## a-HfO2 slab with 6.7 surface OH per nm², reaction Hf(NMe2)4 → HfC8H24N4(H)* (in which the surface's O-H bond parts, with what it took from the surface in brackets; Hf(NMe2)4 = tetrakis(dimethylamido)hafnium) at a full inhibitor layer of 1,2-ethanedithiol (bound by ethanedithiol + OH* → C2H5S2* + H2O; 3.3 per nm²), less one molecule per cell,, 1.19 nm² surface unit cell
ωB97M-V//r2SCAN+rVV10 results
remark: not checked against measurements; from a constrained structure, not a true saddle; one patch of a glass that a learned potential made
TS energy relative to separated reactants: -1.38 eV

## clean TiN(100), MoCl5 adsorbed on a full inhibitor layer of p-toluidine (bound by toluidine → C7H8N* + ½ H2; 5.6 per nm²), 1.78 nm² surface unit cell
transition-state theory on r2SCAN+rVV10 results
remark: not checked against measurements; the adsorbed precursor is ionized, so this holds only at about one per cell; with estimated vibrations
Arrhenius activation energy Ea,des for desorption of the intact molecule, T = 400 °C: 1.20 eV
log₁₀ of the Arrhenius prefactor for desorption of the intact molecule, in s⁻¹, at 400 °C: 16.8
log10 k_des (k_des in s⁻¹) for desorption of the intact molecule at 250 °C: 5.3
log10 k_des (k_des in s⁻¹) for desorption of the intact molecule at 400 °C: 7.9
log10 k_des (k_des in s⁻¹) for desorption of the intact molecule at 550 °C: 9.5